Calculated properties

At the HSE06-D3(BJ)//r2SCAN+rVV10 with a CCSD(T) cluster correction level, the etch step (*Ge)SiH2F + HCl(g) → *GeH + SiH2ClF(g) (HCl breaking the last Si-Ge back bond) on (111) surface of germanium with every outermost atom terminated by a single hydrogen atom (1.25 nm² cell) (remark: r2SCAN+rVV10 missed its lab check on barriers) shows a reaction barrier measured from the adsorbed initial state of 1.51 eV, a TS energy relative to isolated reactants of 1.29 eV, an activation energy of the reverse reaction starting from the adsorbed products of 2.13 eV and an overall activation barrier including desorption (largest uphill energy difference from any state to a later one) of 1.51 eV.

According to r2SCAN+rVV10, the etch step (*N)2(*NH)Si(NH2) + HCl(g) → (*N)2(*NH)SiCl + NH3(g) (HCl replacing NH2) on amorphous Si₃N₄ functionalized with NH₂ (4.3/nm²) and NH (4.3/nm²) (at the Si that starts bonded to N at 1.71, N at 1.71, N at 1.81 and N at 1.85 Å, whose 1.71 Å bond breaks, 1.16 nm² cell) (remark: this method missed its lab check on barriers; a higher saddle may lie on the way; a proton is already shared or passed in the adsorbed state; its edge-sharing tetrahedra may be unusually reactive; one patch of a glass that a learned potential made; one site of one small amorphous model; the saddle covers only a later part of the step; the surface is metastable, as it has a lower form) has a reaction barrier measured from the adsorbed initial state of 1.62 eV.

At the rev-vdW-DF2//r2SCAN+rVV10 level, the reaction O-SiMe3* + Ti(OiPr)4 → O-Ti(OiPr)3* + SiMe3(OiPr) (inhibitor's displacement; following O-H* + SiMe3(NMe2) → O-SiMe3* + HNMe2; the grafted Si is bonded to one O of the surface) on α-cristobalite SiO₂(101) with 4.9 Q3 silanols (single Si-OH) per nm² (1.63 nm² cell) (remark: not checked against measurements; a higher saddle may lie on the way; a lower path may exist) shows an activation energy with respect to the adsorbed reactant of 2.15 eV, an E_TS relative to separated reactants of 0.80 eV, a reverse reaction barrier relative to the adsorbed product state of 1.48 eV and an overall barrier height, largest energy difference between any state and a later, higher one, counting desorption of 2.15 eV.

According to HSE06-D3(BJ)//r2SCAN+rVV10, the reaction Si-H* + Ni(acac)2 → Si-Ni(acac)* + Hacac (ligand exchange on a hydrogen-ended surface) on Si(100)-(2×1)-H with singly H-terminated dimer atoms (1.18 nm² cell) (remark: not checked against measurements; a structure isn't fully relaxed; crowded by its periodic images; its electronic state is in doubt) has an activation energy with respect to the adsorbed reactant of 1.42 eV, an E_TS relative to separated reactants of 0.58 eV and a reverse reaction barrier relative to the adsorbed product state of 0.59 eV.

At the r2SCAN+rVV10 level, the ligand transfer Cl* + CH3COOH → CH3COO* + HCl, which hands CH3COO to a top Mg atom (originally bonded to 5 Cl) on MgCl₂(10-14) facet (1.56 nm² cell) (remark: this method missed its lab check on barriers) shows a reaction barrier with respect to the adsorbed reactant of 0.79 eV, a transition state energy with respect to the separated reactants of -0.37 eV, an activation energy of the reverse reaction, measured from the adsorbed products of 0.01 eV and a maximum energy climb along the path through desorption, from any state to a later one of 1.16 eV.

According to ωB97M-V//r2SCAN+rVV10, the ligand transfer F* + SiHCl(CH3)2 → H* + SiFCl(CH3)2, which hands H to a top Hf atom (originally bonded to 6 F) on amorphous HfF4 (1.39 nm² cell) (remark: r2SCAN+rVV10 missed its lab check on barriers; one site of one small amorphous model) has a reaction barrier with respect to the adsorbed reactant of 1.29 eV, a transition state energy with respect to the separated reactants of 0.41 eV, an activation energy of the reverse reaction, measured from the adsorbed products of 0.38 eV and a maximum energy climb along the path through desorption, from any state to a later one of 1.67 eV.

At the RPBE//r2SCAN+rVV10 level, the etch step *TaF + *F → TaF2(g) (the Ta is an adatom, and takes F from the terrace) on Ta(110) whose terrace holds 3.3 F atoms per nm² (1.23 nm² cell) (remark: not checked against measurements; a higher saddle may lie on the way; its electronic state is in doubt) shows an E_a of 0.54 eV.

According to r2SCAN+rVV10, the reaction O-H* + WF6 → O-WF5* + HF (first ligand exchange) on amorphous Al₂O₃ surface bearing 7.2 OH groups per nm² (1.11 nm² cell) (remark: this method missed its lab check on barriers; one patch of a glass that a learned potential made; other bonds change too) has an activation energy with respect to the adsorbed reactant of 0.38 eV, an E_TS relative to separated reactants of -1.04 eV, a reverse reaction barrier relative to the adsorbed product state of 0.42 eV and an overall barrier height, largest energy difference between any state and a later, higher one, counting desorption of 0.64 eV.

According to ωB97M-V//r2SCAN+rVV10, the reaction O-H* + SiH3(NiPr2) → O-SiH3* + HNiPr2 (first ligand exchange) on OH- and H-covered GaAs(110), each outermost Ga bearing one OH and each outermost As one H (1.35 nm² cell) (remark: r2SCAN+rVV10 missed its lab check on barriers) has an activation energy with respect to the adsorbed reactant of 0.82 eV, an E_TS relative to separated reactants of 0.12 eV, a reverse reaction barrier relative to the adsorbed product state of 1.46 eV and an overall barrier height, largest energy difference between any state and a later, higher one, counting desorption of 0.82 eV.

According to rev-vdW-DF2//r2SCAN+rVV10, the reaction H2(g) + C2H5* → H* + C2H6(g) (exchange with a surface group; the molecule's H atom bonds to the surface group's C atom, and the rest of the molecule stays on the surface) at a surface Al atom on H-terminated AlN(0001) apart from the reaction site (H on three top atoms in four, a neighbouring Al bears H, 1.00 nm² cell) (remark: not checked against measurements; a higher saddle may lie on the way) has an activation energy with respect to the adsorbed reactant of 0.83 eV and an E_TS relative to separated reactants of 0.51 eV.

At the ωB97M-V//r2SCAN+rVV10 level, the reaction H(g) + F* → HF(g) (abstraction by a radical) at a surface Si atom on otherwise H-passivated 4H-SiC(11-20) (a neighbouring C bears H, 1.07 nm² cell) (remark: r2SCAN+rVV10 missed its lab check on barriers; a barrierless path may exist; a lower path may exist) shows an activation energy with respect to the adsorbed reactant of 1.81 eV, an E_TS relative to separated reactants of 1.85 eV, a reverse reaction barrier relative to the adsorbed product state of 1.21 eV and an overall barrier height, largest energy difference between any state and a later, higher one, counting desorption of 1.85 eV.

According to RPBE//r2SCAN+rVV10, the reaction H2(g) + CH3* → H* + CH4(g) (exchange with a surface group; the molecule's H atom bonds to the surface group's C atom, and the rest of the molecule stays on the surface) at a surface In atom on otherwise clean InN(10-10) surface (a neighbouring N bears H, 1.61 nm² cell) (remark: not checked against measurements) has an activation energy with respect to the adsorbed reactant of 1.18 eV, an E_TS relative to separated reactants of 1.24 eV, a reverse reaction barrier relative to the adsorbed product state of 1.20 eV and an overall barrier height, largest energy difference between any state and a later, higher one, counting desorption of 1.24 eV.

At the rev-vdW-DF2//r2SCAN+rVV10 level, the etch step *ZrBr + HBr(g) → *ZrBr-Br + H (on 1 O), where Br is shared with Zr (HBr splitting its H-Br bond; once the site has reacted with 1 HBr) on bare (-111) surface of monoclinic ZrO₂ (1.33 nm² cell) (remark: not checked against measurements; a barrierless path may exist; a higher saddle may lie on the way; the saddle covers only a later part of the step) shows an activation barrier from an intermediate of 0.34 eV and a transition state energy with respect to the separated reactants of -0.37 eV.

According to rev-vdW-DF2 on r2SCAN+rVV10 geometries, the reaction Ca-O + NH3 → Ca-NH2 + H-O of one molecule with one Ca-O bond in amorphous CaMgSi₂O₆ network (at one 2.36 Å bond picked as typical, with the attacked Ca bonded to 6 O, and the leaving O to 1 Si, 1 Mg and 1 Ca at angles of 104° and 129° to the bond) (remark: barely checked against measurements; a learned potential made the glass; other bonds change too; probably about 0.2 eV too low, to judge by coupled cluster on molecules; the search is unsure in glasses with a metal; includes the molecule's move from another atom, where it may react more easily; the attacked bond doesn't fully break) has a reaction barrier measured from the molecule's most stable state beside the bond of 2.33 eV.

At the HSE06-D3(BJ)//r2SCAN+rVV10 level, the etch step PF3(g) → F (on 2 Mg) + PF2 (on 2 Mg and 1 O), with the surface's Mg-O parted (PF3 breaking its P-F bond) on bare (100)-oriented MgO substrate (1.41 nm² cell) (remark: not checked against measurements; the path starts from an adduct; the saddle covers only a later part of the step; the saddle may be that of another motion) shows a ΔE‡ relative to the initial state of the path of 1.09 eV and a TS energy relative to isolated reactants of -0.35 eV.

According to RPBE//r2SCAN+rVV10, the etch step (*GeCl)(*Si)2SiCl + HCl(g) → (*GeCl)(*Si)SiCl2 + *SiH (HCl breaking the Si-Si back bond) on (2×1) Si₀.₅Ge₀.₅(100) with one chlorine atom chemisorbed on each atom of the surface dimers (at the Si that starts bonded to Cl at 2.05, Si at 2.34, Si at 2.36 and Ge at 2.47 Å, whose 2.36 Å bond breaks, 1.22 nm² cell) (remark: r2SCAN+rVV10 missed its lab check on barriers; one random arrangement of the alloy) has a reaction barrier measured from the adsorbed initial state of 2.18 eV, a TS energy relative to isolated reactants of 2.25 eV, an E_a,rev of 1.53 eV and an overall forward barrier (maximum energy rise between any two states in reaction order) of 2.25 eV.

At the HSE06-D3(BJ)//r2SCAN+rVV10 level, the ligand transfer F* + SiCl(CH3)3 → Cl* + SiF(CH3)3, which hands Cl to a top Ga atom (originally bonded to 3 F and 2 O) on β-Ga₂O₃(010) slab with a fluorinated surface holding 11.6 F per nm² (1.37 nm² cell) (remark: r2SCAN+rVV10 missed its lab check on barriers; the surface is metastable, as it has a lower form) shows a reaction barrier with respect to the adsorbed reactant of 0.61 eV, a transition state energy with respect to the separated reactants of -0.38 eV and an activation energy of the reverse reaction, measured from the adsorbed products of 1.29 eV.

According to rev-vdW-DF2//r2SCAN+rVV10, the ligand transfer F* + NbCl5 → Cl* + NbFCl4, which hands Cl to a top La atom (originally bonded to 9 F) on LaF3(0001) (1.33 nm² cell) (remark: r2SCAN+rVV10 missed its lab check on barriers; a higher saddle may lie on the way; a lower path may exist) has a reaction barrier with respect to the adsorbed reactant of 0.93 eV, a transition state energy with respect to the separated reactants of -0.49 eV and an activation energy of the reverse reaction, measured from the adsorbed products of 0.13 eV.